Computed values

According to r²SCAN, SnO2 (P42/mnm) doped on the Sn site at an atomic ratio W/(W + Sn) = 3.12% (8.6×10²⁰ cm⁻³) (periodic charge-neutral doping, pristine r2SCAN lattice constants, SOC not included) (remark: not checked against measurements) has a tungsten character of the conduction band edge of 3.3 % and an energy of the minority-spin conduction band edge relative to the majority-spin edge of -0.020 eV. According to r²SCAN, R3m-phase InGaZnO4 doped on the Ga site at W/(W + Ga) = 11.1 at.% (1.4×10²¹ W atoms/cm³) (crystal with separate Ga and Zn layers, neutral dopants in a periodic supercell, undoped r2SCAN lattice parameters, Cs site symmetry, without SOC) (remark: not checked against measurements; another form is close in energy, and other methods may prefer it) has a tungsten character of the conduction band edge of 1.2 % and an energy of the minority-spin conduction band edge relative to the majority-spin edge of 0.034 eV. According to HSE06 on r2SCAN geometries, tetragonal SnO2 (P42/mnm) with 6.25% of the Sn atoms replaced by W (1.7×10²¹ cm⁻³) (periodic charge-neutral doping, pristine r2SCAN lattice constants, SOC not included) (remark: not checked against measurements; dopant states pin the Fermi level, so the carrier count is an estimate) has a tungsten character of the conduction band edge of 3.6 % and an energy of the minority-spin conduction band edge relative to the majority-spin edge of 0.003 eV.